Simulation summary

Crystal  Space group  Theory  net spin moment [μB per atom]
As$_2$CoLa  #129  DFT-r2SCAN  0.2